DFT results

| formula | symmetry | method | result |
|---|---|---|---|
| Nb4SeS | Imma | rVV10 | energy of formation -0.59 eV per atom |
| Pt2SeS | P4/mmm | r2SCAN | calculated band gap 0.00 eV |